At the transition-state theory on rev-vdW-DF2//r2SCAN+rVV10 level, the reaction O-H* + AlMe2(OiPr) → O-AlMe2* + iPrOH (AlMe2(OiPr) = isopropoxodimethylaluminium) at a full inhibitor layer of (dimethylamino)trimethylsilane (bound by SiMe3(NMe2) + H* → SiC3H9* + C2H7N; 2.7 per nm²) on amorphous Al2O3 film surface with an areal OH density of 7.2/nm² (1.11 nm² cell, gas at 10 Pa) (remark: not checked against measurements; from a constrained structure, not a true saddle; one patch of a glass that a learned potential made; the slab has a lower form; the top may be a constrained point on the way into the layer; with estimated vibrations) shows an Arrhenius activation energy referenced to the adsorbed state at 250 °C of 0.97 eV, a lg(k/s⁻¹) for the reaction starting from the adsorbed state, 250 °C of 3.7, a decadic logarithm of the reverse reaction rate constant, k in s⁻¹, at 250 °C of 2.4 and a log10 of the probability of reaction per gas-surface collision at 250 °C of -10.1. At the r²SCAN level, an additional copper atom in the amorphous GeO2 matrix (charge 0, mean over cells) (remark: a learned potential made the glass) shows a Bader charge of Cu at the transition state of migration of 0.91 e, a total spin moment at the transition state (TS) of the hop of 1 μ_B, a first-neighbor distance of Cu at the saddle point for migration of 1.83 Å and a network deformation energy of the glass in the activated state of the diffusion hop of 5.24 eV. According to r2SCAN+rVV10, Al grown pseudomorphically on Ag(110) has an in-plane biaxial strain relative to the film's own bulk fcc (110) (positive = tensile) of 2.2 %. According to PBE0-D3(BJ) on r2SCAN+rVV10 geometries, one HF molecule in carbon-doped oxide (SiCOH) with one CH3 for every three Si (amorphous Si30C10O55H30 model) (at one cell's lowest site, centred 2.62 Å from the nearest atom of the undisturbed glass, closest contact H to O 1.67 Å) (remark: not checked against measurements; the glass is a bond-switching model) has an insertion energy (from the gas phase, negative when bound) of -0.48 eV. According to ωB97M-V//ωB97X-D3(BJ), the gas-phase dissociative ionization e⁻ + ZrF(NMe2)2 → Zr(NMe2)2 + F⁺ + 2 e⁻ (remark: not checked against measurements; a ground state's spin is unsure; spin-contaminated) has a thermochemical reaction threshold ΔE(0 K) of 24.35 eV. At the transition-state theory on rev-vdW-DF2//r2SCAN+rVV10 level, the reaction O-H* + IMe → O* and (IMe·H)* (IMe = 1,3-dimethylimidazol-2-ylidene) on amorphous HfO2 film surface with an areal OH density of 6.7/nm² (1.19 nm² cell, gas at 10 Pa) (remark: this method missed its lab check on sticking probabilities; no saddle was found; one patch of a glass that a learned potential made; the product can fall back, so it assumes a further step that takes 1 s) shows a lg(r_net / s⁻¹) per site, competing pathways excluded, T = 150 °C of -1.0, a lg(r_net / s⁻¹) per site, competing pathways excluded, T = 250 °C of -1.2, a lg(r_net / s⁻¹) per site, competing pathways excluded, T = 350 °C of -3.0 and a lg(r_net / s⁻¹) per site, competing pathways excluded, T = 450 °C of -4.4. According to transition-state theory on HSE06-D3(BJ)//r2SCAN+rVV10, tetrakis(dimethylamido)zirconium adsorbed on a full inhibitor layer of bis(dimethylamino)dimethylsilane (bound by SiMe2(NMe2)2 + H* → SiC4H12N* + C2H7N; 2.3 per nm²) on hydroxylated (-111) surface of monoclinic ZrO2, with 4.5 bridging OH groups per nm² (1.33 nm² cell) (remark: not checked against measurements; the reference layer relaxed to a lower form; with estimated vibrations) has a log10 k_des (k_des in s⁻¹) for desorption of the intact molecule at 150 °C of 12.0. At the PBEsol on r2SCAN geometries level, Fe migration by the vacancy mechanism in TiAl3 [I4/mmm] (on Al's site, paired with a vacancy of Al, rich limits set by the pure elements or spontaneous vacancies, ignoring other compounds) (remark: the same calculation in r2SCAN missed its lab check; an upper bound; diffusion in real samples may be far faster) shows an E_a for diffusion, equilibrium c_v, Ti-rich of 2.65 eV and an E_a for diffusion, equilibrium c_v, Al-rich of 3.19 eV. According to ωB97M-V/SMD//B3LYP-D4, the aqueous cleavage of the Si-H bond of Si-H on the dimer of a nine-atom cage cut from Si(100) and capped with H (a cluster model of silicon) by F⁻ (3 further explicit waters, etchant at 1 mol/L, associative path) (remark: this method missed its lab check) has a ΔG(separated reactants → product complex) at 25 °C of -8.3 kJ mol⁻¹. At the r2SCAN+rVV10 level, wurtzite Al0.83Sc0.17N with In on 4.17% of the cation sites (stress-free, one quasi-random Al38Sc8In2N48 cell) shows a mean Born effective charge of Al, ⊥ c of 2.58 e, an average cc component of the Born effective charge tensor of Al of 2.71 e, a mean Born effective charge of In, ⊥ c of 2.62 e, an average cc component of the Born effective charge tensor of In of 2.90 e, a mean Born effective charge of Sc, ⊥ c of 2.99 e and an average cc component of the Born effective charge tensor of Sc of 3.22 e. According to r2SCAN+rVV10//rev-vdW-DF2, the reaction Ir(acac)(CO)2(g) + 5/2 H2(g) → Ir(s) + 4 CO(g) + 3 CH4(g) (acac: acetylacetonate) (remark: this method missed its lab check, putting depositions too far uphill) has a ΔE_rxn (electronic) of 1.28 eV, a Gibbs reaction energy at 200 °C, all gases at 1 bar each of -1.38 eV, a Gibbs reaction energy at 300 °C, all gases at 1 bar each of -1.93 eV and a Gibbs reaction energy at 400 °C, all gases at 1 bar each of -2.47 eV. According to PBE0-D3(BJ)//ωB97X-D3(BJ), the gas-phase dipolar dissociation SnCl3(OAc) + e⁻ → SnCl3⁻ + OAc⁺ (rearranged) + e⁻ (remark: not checked against measurements) has a thermochemical reaction threshold ΔE(0 K) of 7.25 eV. According to ωB97X-D3(BJ), gaseous Al(OAc)3 (name: tris(acetato)aluminium) has a centre-to-ligand Al–O distance of 1.923 Å, a minimum bond angle θ(O–Al–O) of 68 ° and a maximum bond angle θ(O-Al-O) of 161 °. According to PBE0-D3(BJ)//ωB97X-D3(BJ), ion-pair production in the gas phase (e + SiCl2(NH2) → SiCl2⁺ + NH2⁻ + e) (remark: not checked against measurements) has a thermochemical reaction threshold ΔE(0 K) of 11.75 eV. At the r²SCAN level, vacancy-mediated Pt diffusion on the Al sublattice in Al (path: the lowest for long-range travel) (remark: the same calculation in PBEsol missed its lab check) shows a pressure derivative of the migration barrier, dE_m/dP of 8.0 Å³, a lowest slope of migration energy vs. tensile biaxial strain in the (111) plane among hop orientations of -78 meV/%, a strain derivative of the migration barrier for biaxial strain in the (111) plane (tensile positive), maximum over orientations of -31 meV/%, a minimum strain derivative of the migration barrier over orientations, uniaxial stress along [100] (tensile strain positive) of -46 meV/% and a max. dE_m/dε over orientations (uniaxial stress ∥ [100], tensile ε > 0) of -1 meV/%. According to r2SCAN+rVV10 with PBEsol's Born charges and ε∞, TiO2 in the anatase structure with Ti-site substitution of 1 Sn per 8 f.u. ((101) film at +2% biaxial strain, space group Cm, the ideal anatase cell's axes, single domain at 0 K and fixed strain) (remark: this method missed its lab check; r2SCAN+rVV10 missed a lab check of how strain shifts anatase's soft mode) has an induced polarization along the film normal at E = 1 MV/cm (softer bias polarity) of 3.75 μC/cm² and a stored energy density U (E = 1 MV/cm, out of plane, softer polarity) of 1.86 J/cm³.